DFT results

Task: estimate the r²SCAN on HSE06 geometries result for the Ca$_{Sn}$ defect in rutile SnO$_2$ (P4$_2$/mnm) (charge +1, spin 3/2, about Cs symmetry, nucleus: Sn with 6 O at 1.98 to 2.13 Å, 2.13 Å from the atom with the most spin) (remark: the ground state is unsure; the isotropic part lacks core polarization).
Answer: Fermi contact term of the ¹¹⁹Sn hyperfine interaction 47.2 MHz and axial component b of the tin-119 hyperfine tensor (A∥ = A$_{iso}$ + 2b) 1.35 MHz